First-principles data

| compound | space group | case | method | remark | result |
|---|---|---|---|---|---|
| orthorhombic palladium silver oxide PdAgO₃ | #65 | - | r²SCAN | - | lattice constant a 7.266 Å; lattice constant b 10.45 Å; lattice constant c 3.099 Å |
| tetragonal intermetallic Au₈Sn | #139 | Bi incorporated on the Sn sublattice (Bi_Sn), 1/8 substitution | PET-MAD-S 1.6 (machine-learned potential) | - | substitution energy 0.46 eV |
| AuCu5Sn4 | P1 | neutral H interstitial, 30-atom cell | r²SCAN | - | density of states within about 0.4 eV of the Fermi level 0.291 states/eV per atom |
| monoclinic strontium copper manganese telluride SrCuMnTe₃(010) | #11 | 4.1 Å slab | GGA-PBEsol | - | ionization energy 4.86 eV |
| Cs2TiSb2 | Ibam | neutral Cs interstitial, 30-atom cell | r²SCAN | - | largest shift of a host atom 2.526 Å |
| intermetallic PdAgSn₂ | - | thin (112̄0)-oriented layer, ca. 10 Å thick, outermost tin exchanged for gallium | HSE | - | work function 4.14 eV |
| monoclinic intermetallic La₈Ag₂Al(010) | #12 | 7.7 Å slab | r²SCAN | - | mean distance to the nearest neighbour 3.095 Å; distance between the film's outermost nuclei 5.570 Å; shortest distance between two atoms 2.839 Å |
| orthorhombic Ga3 Ge1 Pb2 Sr3 Zn6 | #42 | - | GGA-PBEsol | - | energy of formation -0.32 eV/atom |
| Zr4NiCu | I422 | (100) surface, 6.5 Å film | HISS | doubtful: it includes the strain energy of another functional's geometry | surface energy 1.88 J/m2 |
| Sc5As4Se | I4/m | - | PET-OMat-S (machine-learned potential) | - | energy of formation -1.45 eV/atom |
| Nb3Si2 | P4/mbm | - | GGA-PBEsol | - | bulk modulus 206 GPa |
| monoclinic tantalum molybdenum selenide TaMoSe₄ | #8 | - | SevenNet-l3i5 (machine-learned potential) | doubtful: it includes the strain energy of another functional's geometry | energy of formation -0.74 eV/atom |
| trigonal hafnium titanium selenide HfTi₂Se₆ | #162 | 2D sheet, thickness 1 layer | DFT-LDA | doubtful | work function 5.52 eV |
| triclinic Mg1 S7 Te1 Zn7 | #1 | Bi incorporated on the Zn sublattice (Bi_Zn) (site 3 of 7), 1/14 substitution | r²SCAN | - | lattice constant a 3.903 Å; lattice constant b 7.662 Å; lattice constant c 12.15 Å; mean distance from the doped site to its 4 nearest neighbours 2.855 Å; change in volume per atom 2.866 % |
| Ag2HgGeSe2Te2 | C2 | Ga substituting for Hg, 1 in 4 | r²SCAN+D3(BJ) | doubtful: it includes the strain energy of another functional's geometry | substitution energy -0.14 eV |
| TaV₂ Laves phase | #227 | Cd incorporated on the Ta sublattice (Cd_Ta), 1/8 substitution | r²SCAN+SOC | - | density of states within about 0.4 eV of the Fermi level 0.945 states/eV per atom |
| Rh3Pt | Pm-3m | Fe substituting for Rh, 1 in 24 | HSE | doubtful: the cells may be in different spin or electronic states, so their differences needn't come from the stated change | substitution energy -1.91 eV |
| La3Ag3In | P-1 | (001) surface, 14.6 Å film | r²SCAN+SOC | - | work function 3.05 eV |
| trigonal hafnium zirconium nitride HfZrN | #156 | - | sX-LDA | - | density of states within about 0.2 eV of the Fermi level 0.779 states/eV per atom; mean Fermi velocity 3.509 10⁵ m/s |
| orthorhombic C1 Cs1 N1 Se1 | #62 | - | GGA-PBEsol | - | volume 27.1 Å³/atom |
| orthorhombic mercury zinc sulfide HgZn₂S₃(100) | #44 | 7.8 Å slab | DFT-LDA | - | theoretical smallest direct gap 1.579 eV |
| hexagonal Sb2Te | P-3m1 | Lu substituting for Sb (site 1 of 3), 1 in 24 | optB88-vdW | doubtful: it includes the strain energy of another functional's geometry | substitution energy -1.09 eV |
| tetragonal scandium aluminum nitride Sc₅Al₃N₈ | #81 | P incorporated on the N sublattice (P_N) (next to 2 Al and 2 Sc), 1/16 substitution | GGA-PBEsol | - | substitution energy 2.72 eV |
| TiPdP | - | (001) film, about 11 Å thick (on the ordered crystal's own axes), with V for the outermost Ti | WC | - | net moment 0.25 μB/atom |